DFT results

| Compound | Symmetry | Method | Voigt–Reuss–Hill shear modulus [GPa] | Hill-averaged Young's modulus [GPa] | Poisson's ratio νH in the Hill approximation | Aggregate compressional wave velocity VP [km/s] | Transverse sound velocity vt of the polycrystalline aggregate [km/s] | Elastic Debye temperature θD [K] |
|---|---|---|---|---|---|---|---|---|
| Ti-Zn-Ga compound Ti3Zn2Ga | Cmmm | MACE-MPA-0 (machine-learned potential) | 60.78 | 156.3 | 0.286 | 5.768 | 3.157 | 419.3 |